Computed values

Compound  Symmetry  experimental value  Theory  Result
ordered Zr0.5Ti0.5Fe  Fm-3m  -  r²SCAN  spontaneous magnetization 0.27 T; spin polarization at EF -27 %
Cl4 Pu1  Cmmm  -  r²SCAN+rVV10  spontaneous magnetization 0.33 T
Cr1 O2  C2/m  Cr1 O2 (P42/mnm): saturation magnetisation = 0.62 T (293 K)  r²SCAN+U  spontaneous magnetization 0.78 T; spin polarization at EF 100 %
Cu2Cr3HfSe8  R-3m  -  r²SCAN  spontaneous magnetization 0.33 T; spin polarization at EF 54 %
Cu1 Ni3 O6  Cmmm  -  r²SCAN+U  spontaneous magnetization 0.12 T; spin polarization at EF 98 %
Ti3Se5  P-1  -  r²SCAN  spontaneous magnetization 0.052 T; spin polarization at EF 29 %
Sb2 Sc1 Y3  Immm  -  r²SCAN+rVV10  spontaneous magnetization 0.18 T; spin polarization at EF -14 %
Cr1 Mn2 S6 Tl2  C2/m  -  r²SCAN  spontaneous magnetization 0.49 T; spin polarization at EF 100 %
Cl8 Fe1 K3 Na3  C2/m  -  r²SCAN+U+rVV10  spontaneous magnetization 0.12 T
B4 Eu2 Rh4 Ru1  Fmmm  -  r²SCAN  spontaneous magnetization 1.00 T; spin polarization at EF 47 %
Ca2 Hf1 N4 Pu1  P2/m  -  r²SCAN  spontaneous magnetization 0.42 T
Ni7 Pd3  C2/m  -  r²SCAN  spontaneous magnetization 0.65 T; spin polarization at EF -78 %
Li1 Mn2 O4  C2/m  -  r²SCAN+U  spontaneous magnetization 0.50 T
Fe3 Pt5  Ibam  -  r²SCAN  spontaneous magnetization 1.19 T; spin polarization at EF -46 %
Eu2Ir2O7  Fd-3m  -  r²SCAN  spontaneous magnetization 1.10 T; spin polarization at EF 78 %
Ba2 S6 Ti1 V1  C2/m  -  r²SCAN  spontaneous magnetization 0.051 T